First-principles data

hexagonal sodium antimonide was studied in r2SCAN+rVV10, where its density equals 2.75 g/cm^3, its formation energy with respect to competing phases equals -84 meV/atom and its crystal binding energy relative to isolated atoms equals 2.11 eV/atom. Measurements on Na3Sb (P63/mmc) find a density of 2.67 g/cm³ (hexagonal, calculated density).
Within our DFT code (PBEsol), HfO2: the (−111) surface of monoclinic HfO2 with 1 N, 1 O and 2 H added, structure 86dee6 is found to have an energy change from the start of -4.85 eV.
the O-bridged dimer H2N–Si–O–Si(O)–OH (strain ε = +0.5%) was studied in VASP (PBE, initial state), where its Si(2p) core-electron binding energy shift at the left atom equals 0.51 eV and its Si 2p core-level shift of the right atom equals 0.87 eV.
Within our DFT code (PBEsol), Al2O3: α-Al2O3 with 1 C and 1 N added, and 1 Al and 2 O removed, structure 3bba19 is found to have an energy change from the start of -0.14 eV.
The (110) surface of NbRh [Pmma] was studied in r2SCAN+rVV10 (remark: perhaps lowered by a distortion), where its surface energy equals 2.57 J/m².
Within HSE, cubic copper tantalum telluride (Cu3TaTe4) [P-43m, #215] is found to have a theoretical electronic band gap of 1.72 eV.
Within r²SCAN, hexagonal TaMg2Ag3O6 [P6_322, #182] is found to have a V/N of 12.9 Å³/atom.
The (310) surface plane of orthorhombic Ag11Sb [Cmcm, #63] was studied in r²SCAN, where its surface energy equals 0.77 J/m².